Computed values

Compound	System	Method	Remark	Result
1,2,4-triazole adsorbed on amorphous SiO2 with 4.1 OH per nm²	coverage 0.69 × 10¹⁴ cm⁻², molecular state	HSE06-D3//r²SCAN+rVV10	the same calculation in r2SCAN+rVV10 missed its lab check; distant slab atoms move, so it may depend on the cell's size; one small patch, and a learned potential made the glass; the surface is metastable, as it has a lower form	ΔE_ads (negative means binding) -1.23 eV
silicon (Si)	Al_Si–Co_i, charge 0, spin 1, about C3v symmetry, nucleus: Si with 4 Si at 2.35 to 2.36 Å, 4.58 Å from the atom with the most spin, mean of 3 alike	HSE06	the isotropic part lacks core polarization	smallest-magnitude principal value of the ²⁹Si hyperfine tensor -3.60 MHz; ²⁹Si hyperfine parameter A2 (principal values ordered by magnitude) -3.76 MHz; silicon-29 hyperfine interaction along the principal axis of strongest coupling -5.28 MHz